Q: What does DFT-HSE06 give for Cr_In in bixbyite indium sesquioxide (charge +2, spin 1/2, on the In site with 6 O at a mean 2.19 Å, about C2 symmetry, nucleus: In with 6 O at 2.12 to 2.32 Å, 3.35 Å from the atom with the most spin, mean of 2 alike)?
A: The quadrupolar coupling constant C_Q of ¹¹⁵In is -95.2 MHz, the η is 0.68, the net spin within the atom's Voronoi cell is 0.004 electrons, the s contribution to the site's PAW-sphere spin magnetisation is 0.002 electrons, the integrated p spin density inside the atomic PAW sphere is 0.002 electrons and the integrated d spin density inside the atomic PAW sphere is 0.001 electrons.

Task: estimate the PBEsol on HSE06 geometries result for the In_Ga–Mn_Ga complex in GaN (gallium mononitride) (charge +2, spin 1, about C1 symmetry, nucleus: In with 4 N at 2.08 to 2.18 Å, part of the defect, 3.25 Å from the atom with the most spin).
Answer: quadrupolar coupling constant C_Q of ¹¹⁵In 209 MHz and net spin within the atom's Voronoi cell 0.011 electrons